Calculated properties

monoclinic H₄CoO₂BrCl (Cm, monoclinic), ferromagnetic (010) planes stacked antiferromagnetically by GGA-PBE → maximum local spin moment 2.540 Bohr magnetons, energy difference ΔE relative to the calculation started from ferromagnetic (FM) order -5.26 meV per Co atom
RuCo3GeSi3 (R3), +0.75% biaxial strain in the (0001) plane by GGA-PBEsol → net magnetization 0.11 Bohr magnetons per atom
tetragonal Cr₂Mn₂C (P4/mmm, tetragonal) by GGA-PBE → density of states within about 0.2 eV of the Fermi energy 1.153 states/eV per atom
orthorhombic Nb₃Ru₆Co₂Ni (Pmm2, orthorhombic), pressure: 12 GPa by r²SCAN → calculated E_gap 0.00 eV
orthorhombic NaAgMnO₂ (Cccm, orthorhombic) by r²SCAN → net magnetization 0.00 Bohr magnetons per atom
rhombohedral ordered In₀.₅Ga₀.₅O (R3m, rhombohedral) by PBE+D3 → cell volume per atom 15.4 Å^3/atom
orthorhombic FeTaS₄ (Cmmm, orthorhombic), (001) plane strained biaxially by +1% by DFT-LDA → density of states within about 0.4 eV of the Fermi energy 0.698 states/eV per atom, maximum local spin moment 1.287 Bohr magnetons
rhombohedral HfZr₄C₂P₃ (R3̄m, rhombohedral) by GGA-PBEsol → density of states within about 0.2 eV of the Fermi energy 0.350 states/eV per atom
orthorhombic Ni₂CuSn (Pmm2, orthorhombic), at the lattice parameters of Ag₂CuSn by GGA-PBEsol → mean nearest-neighbour (NN) spacing 2.679 Å, mean bond length between the Ni site and its 12 nearest neighbours 2.874 Å
In2GaAlS6 (P-6m2), at 3 GPa by revPBE+D3(BJ) → direction-averaged hole mass mh (harmonic mean) 0.849 m₀
orthorhombic ordered AlP₀.₇₅As₀.₂₅ (Amm2, orthorhombic) by GW (G0W0 from PBE) → calculated lowest direct bandgap 2.146 eV
monoclinic ZrGe₂SiO₈ (C2, monoclinic), (001) plane strained biaxially by +3% by GGA-PBEsol → longest Ge bond length in the first coordination shell 1.750 Å, relative change in the (001) interplanar spacing 0.405 %
Pb2SbNbO6 (Amm2) by r²SCAN → direction-averaged hole mass mh (harmonic mean) 0.439 m₀
orthorhombic ZrNbCrN₃ (Imm2, orthorhombic), (001) plane strained biaxially by -2.25% by GGA-PBEsol → net magnetization 0.34 Bohr magnetons per atom
ZnCdCu2F8 (Cmme) by r2SCANh → net magnetization 0.17 Bohr magnetons per atom
magnesium diiodide (MgI₂), sheet, in-plane uniaxial ε = -1.6%, ⊥ shortest lattice translation by GGA-PBEsol → mean nearest-neighbour (NN) spacing 2.888 Å, vertical distance between the top and bottom atoms 3.354 Å, shortest center-to-vertex distance in the I coordination polyhedron 2.888 Å, longest I bond length in the first coordination shell 2.910 Å, transverse in-plane strain ε_trans 0.454 %